First-principles data

formula & space group & system & theory & remark & result \\
\hline
beta-Ga2O3 & C2/m & Sn on Ga's site next to Zn on Ga's site, in its lowest form at each charge & DD-r2SCAN & the pair may not be bound; the supercell may bias an open shell's anisotropy; not checked against measurements & lowest principal value of the elastic dipole (positive if it expands the crystal) (charge +2, Fermi level at the valence band top) 13.4 eV; middle principal value of the elastic dipole (positive if it expands the crystal) (charge +2, Fermi level at the valence band top) 15.0 eV; highest principal value of the elastic dipole (positive if it expands the crystal) (charge +2, Fermi level at the valence band top) 15.7 eV \\
glassy In$_2$O$_3$ & - & In atom (bonded to 5 O; 3.20 Å from the defect) (the lower in coupling of 2 such) at interstitial H (charge -1; as H on metal; nearest metals In at 1.8 Å, In at 2.0 Å, In at 3.1 Å, In at 3.2 Å and In at 3.2 Å) & HSE06 on r2SCAN geometries & such values missed their lab check, which had only other elements; a learned potential made the glass; usually not the lowest form at this charge; the sign means little, as η is near 1 & quadrupole coupling C_Q of ¹¹⁵In -244 MHz \\
amorphous Al2O3 on amorphous In3GaZn2O8 & - & added N atom (bonded to 4 Al at 1.80 to 1.99 Å; 5.3 Å into the amorphous Al2O3 from the interface) at an O vacancy with added N (charge -1; 5.3 Å into the amorphous Al2O3 from the interface) in a stack & HSE06 ΔSCF & atoms' shifts narrowly missed their lab check; one small model of the interface & core-level N 1s binding energy (on a scale that puts the mean O 1s line of the amorphous Al2O3 at 531 eV, calibrated to one measured line of each element) 395.08 eV \\
the aqueous cleavage of the Si-Ge bond of Si(GeH3)(OH)2-GeH3 (a cluster model of SiGe) by HF2⁻ & - & 1 further explicit water, etchant at 1 mol/L, associative path & ωB97M-V/SMD//B3LYP-D4 & this method missed its lab check; with so few waters the barrier may be far off; ωB97M-V's barriers for Ge and SiGe are far above those from measured etch rates & Gibbs energy barrier at 25 °C (largest rise from the reactants or any minimum reached first) 45.2 kJ/mol; log10 of the Eyring rate per bond in s⁻¹ (25 °C, 1 mol/L of etchant) 4.9; log10 of the second-order Eyring rate constant per bond in L mol⁻¹ s⁻¹ (25 °C, dilute limit) 4.9 \\